Simulation summary

otherwise H-covered Si(110), band of the Si-C stretch of CH3 bonded to Si (mixed with the wag of SiH2 bonded to C and Si; one mode per cell) at the reacting site after the step SiH3CH3(g) → SiH2CH3* + H* (at two bonded surface atoms (bare Si and bare Si)), 1.3 nm² cell; DFT-PBEsol (remark: the product may have lower forms); harmonic vibrational frequency 689 cm-1